Computed values

DFT (PBEsol) gives YLaTaNbO8 [P2] an average electron effective mass of 2.87 m₀.
DFT (r2SCAN) predicts that ScGa₃O₆ [R3] has an average electron effective mass of 0.34 m₀.